First-principles data

formula  system  theory  remark  result
bare RuAl(110)  C atom (in C8H12Pt; bonded to H and 2 C, and to Ru of the surface; C-C 1.46 to 1.47 Å, C-surface Ru 2.16 Å) of reacted Pt(MeCp)Me3 (split into C8H12Pt (on Al and Ru), CH3 (on Al and Ru) and H (on Ru)), coverage 1.00 per nm²  RPBE ΔSCF on r2SCAN+rVV10 geometries  not checked against measurements; other products may be lower  core-level C 1s binding-energy shift (relative to C bonded to H, 2 C and Pt in gaseous Pt(MeCp)Me3, C-C 1.43 Å, C-Pt 2.33 Å, after adding the adsorbate-free surface's work function) -0.92 eV
hydroxylated monoclinic ZrO2 (001) facet with 7.5 μ-OH groups per nm²  C atom (in C7H12HfNO; bonded to 3 H and N; one of 2 alike) of the adsorbed product of the step O-Hf(C5H5)(NMe2)2* + H2O → O-Hf(C5H5)(NMe2)(OH)* + HNMe2 (earlier: HfCp(NMe2)3 binds at O-H and loses NMe2 as HNMe2), coverage 0.93 × 10¹⁴ cm⁻²  HSE06 ΔSCF on r2SCAN+rVV10 geometries  not checked against measurements; the product may have lower forms  binding-energy shift of the C 1s photoelectron line from that of C with 3 H and one N as bonded neighbours in the gaseous HfCp(NMe2)3 precursor -0.45 eV
bare anatase TiO2(101)  C atom (bonded to 3 H and Al, and to Ti of the surface) of intact adsorbed AlMe3, coverage 0.86 per nm²  PBEsol ΔSCF on r2SCAN+rVV10 geometries  not checked against measurements  C 1s CLS (reference: C bonded to 3 H and Al in TMAl gas) -0.87 eV
hydroxylated (-111) surface of monoclinic HfO2 with 2.3 terminal and 2.3 bridging OH groups per nm²  C atom (bonded to 3 H and C; one of 8 alike) of intact adsorbed Ti(OiPr)4, coverage 0.57 × 10¹⁴ cm⁻²  r2SCAN ΔSCF on r2SCAN+rVV10 geometries  not checked against measurements  core-level C 1s binding-energy shift (relative to C bonded to 3 H and C in gaseous Ti(OiPr)4) -0.44 eV; initial-state part of the C 1s shift (relative to C bonded to 3 H and C in gaseous Ti(OiPr)4) 0.47 eV; final-state (screening) part of the C 1s shift (relative to C bonded to 3 H and C in gaseous Ti(OiPr)4) -0.91 eV
(101) surface of α-cristobalite SiO2 with a single-silanol density of 4.9 nm⁻²  C atom (in C6H18HfN3OZn; bonded to 3 H and N; one of 6 alike) of the adsorbed product of the step Zn-O-H* + Hf(NMe2)4 → Zn-O-Hf(NMe2)3* + HNMe2 (earlier: ZnMe2 binds at O-H and loses Me as CH4, then H2O replaces the grafted group's Me with OH, releasing CH4), coverage 0.61 × 10¹⁴ cm⁻²  r2SCAN ΔSCF on r2SCAN+rVV10 geometries  not checked against measurements; the product may have lower forms  C 1s core-level shift (CLS) vs. C bonded to 3 H and N in gas-phase TDMAH, averaged over 8 such atoms 0.63 eV; initial-state component of the C 1s core-level shift (CLS) with respect to C bonded to 3 H and N in the free Hf(NMe2)4 molecule, averaged over the 8 such atoms 1.01 eV; ΔE_FS for C 1s relative to C bonded to 3 H and N in gaseous Hf(NMe2)4, mean of 8 such atoms -0.38 eV
bare Cu(111)  C atom (bonded to 3 H and O; one of 4 alike) of intact adsorbed Sn(OMe)4, coverage 1.14 per nm²  PBEsol ΔSCF on r2SCAN+rVV10 geometries  not checked against measurements; partly dissociated, with a bond stretched by over 18%; the hole is probably overscreened in this small cell; a charge-transfer final state, so the main line may lie higher  core-level C 1s binding-energy shift (relative to C bonded to 3 H and O in gaseous Sn(OMe)4, after adding the adsorbate-free surface's work function) -0.89 eV
hydroxyl-covered wurtzite-type ZnO(0001) bearing 5.6 bridge-bonded OH groups per square nanometer  C atom (in C6H6N; bonded to H and 2 C; one of 5 alike) of the adsorbed product of the step OH* + aniline → NHPh* + H2O, coverage 0.92 × 10¹⁴ cm⁻²  r2SCAN ΔSCF on r2SCAN+rVV10 geometries  not checked against measurements; the slab has an unscreened polarization field; the product may have lower forms  core-level C 1s binding-energy shift (relative to C bonded to H and 2 C in gaseous aniline, C-C 1.39 to 1.40 Å) -2.42 eV; initial-state part of the C 1s shift (relative to C bonded to H and 2 C in gaseous aniline, C-C 1.39 to 1.40 Å) -1.10 eV; final-state (screening) part of the C 1s shift (relative to C bonded to H and 2 C in gaseous aniline, C-C 1.39 to 1.40 Å) -1.32 eV
Ru(0001) slab with an ordered (2×2) overlayer of O adatoms in threefold hcp positions (¼ monolayer)  C atom (in C6H18N3Ti; bonded to 3 H and N; one of 6 alike) of the adsorbed product of the step Ti(NMe2)4 → Ti(NMe2)3* + NMe2*, coverage 0.99 × 10¹⁴ cm⁻²  r2SCAN ΔSCF on r2SCAN+rVV10 geometries  not checked against measurements; the product may have lower forms; the hole is probably overscreened in this small cell; a charge-transfer final state, so the main line may lie higher  core-level C 1s binding-energy shift (relative to C bonded to 3 H and N in gaseous Ti(NMe2)4, a mean over 8 such atoms, after adding the adsorbate-free surface's work function) 0.40 eV; final-state (screening) part of the C 1s shift (relative to C bonded to 3 H and N in gaseous Ti(NMe2)4, a mean over 8 such atoms, after adding the adsorbate-free surface's work function) -1.25 eV